DFT results

a-InGaZnO (In:Ga:Zn = 2:1:1), O atom (bonded to 2 In, 1 Ga and 1 Zn; 2.95 Å from the defect) at interstitial H (charge -1; as H on metal; nearest metals Ga at 1.6 Å, Zn at 2.4 Å, In at 2.7 Å, In at 3.3 Å and In at 3.3 Å)
functional: r2SCAN meta-GGA
remark: not checked against measurements; a learned potential made the glass; usually not the lowest form at this charge; without the cell's charged background, about 0.2 eV higher per unit of positive charge; with the core hole its sign may differ
O 1s binding energy shift without final-state effects, relative to the O average in the defect-free film: 0.10 eV
O 1s BE shift (initial state only, same atom, defective minus pristine): -0.11 eV

a-InGaZnO (In:Ga:Zn = 1:3:2), O atom (neighbours Ga at 1.84 Å (which has 4 O), Zn at 1.90 Å (3 O), Zn at 2.13 Å (4 O), In at 2.37 Å (6 O); 3.01 Å from the defect) at an O vacancy (charge +2; the missing O was bonded to 1 In, 1 Ga and 1 Zn; nearest metals Zn at 2.4 Å, In at 2.9 Å, Ga at 3.2 Å, Ga at 3.3 Å and Ga at 3.4 Å)
functional: r2SCAN meta-GGA
remark: not checked against measurements; a learned potential made the glass; without the cell's charged background, about 0.2 eV higher per unit of positive charge; with the core hole its sign may differ
O 1s binding energy shift without final-state effects, relative to the O average in the defect-free film: 0.82 eV
O 1s BE shift (initial state only, same atom, defective minus pristine): 0.36 eV